Computed values

YCuOSe [P4/nmm], at 5 GPa / N12 / minimum optical phonon frequency ω_min at the Γ point (imaginary modes negative): 85.14 cm^-1 / average ε∞: 7.942 / isotropically averaged refractive index n(λ → ∞): 2.818 / linear birefringence (e-ray index minus o-ray index): -0.247